Computed values

non-crystalline InGaZnO4, O atom (bonded to 1 Ga and 3 Zn; 3.20 Å from the defect) at an O vacancy holding one H (charge -1; as H on metal; the missing O was bonded to 3 In and 1 Zn; nearest metals Zn at 1.5 Å, Zn at 1.7 Å, Zn at 1.8 Å, Zn at 2.4 Å and Zn at 3.2 Å) by r2SCAN (remark: not checked against measurements; a learned potential made the glass; metals trap two of the electrons, and in HSE06 such forms are almost never as stable as charge +1; includes a lasting rearrangement of the glass; without the cell's charged background, about 0.2 eV higher per unit of positive charge; with the core hole its sign may differ) => initial-state O 1s core-level binding energy shift relative to the O average in the defect-free film 0.35 eV, initial-state contribution to the O 1s binding energy shift, referenced to the same atom with no defect present -0.09 eV